one B atom on free-standing monolayer h-BN with a four-atom hole (one B and its three neighbours)
functional: r²SCAN+rVV10
remark: bonds of the sheet break open; only between two bound sites, not for getting free; leaving the opening costs more; changing places with one of the sheet's atoms may be far easier
ΔE_ZPE for permeation through the sheet, starting from the adsorption site: -0.01 eV

bare α-quartz SiO2(0001), closed by siloxane bridges, one impact of a neutral 50 eV Ar atom, incident along the normal, on a line that passes 1.66 Å from O at the top and 1.59 Å from O 0.2 Å below the top, slab at 0 K, at the moment of the greatest force on the projectile
functional: r²SCAN+rVV10 on r²SCAN geometries
remark: not checked against measurements; one trajectory, not a mean
system potential energy measured from that of the unperturbed target and the free projectile: 20.26 eV

bilayer of GaSe-type Ga2SSe (S-Ga-Ga-Se from the bottom) on HfS2 in AbC AbbA stacking, stacking order: bottom → top, anions: uppercase, in-plane lattices: strained to match
functional: rev-vdW-DF2
remark: not checked against measurements
potential step (top vacuum minus bottom vacuum): 255.9 mV
interlayer C-mode frequency (rigid-layer approximation): 16.4 cm^-1
rigid-layer breathing mode frequency: 29.5 cm^-1

trigonal tungsten hemicarbide (P-31m, #162), Li(W) defect
functional: DFT-r2SCAN
remark: not checked against measurements
Li impurity formation energy, referenced to bulk Li and bulk W: -0.26 eV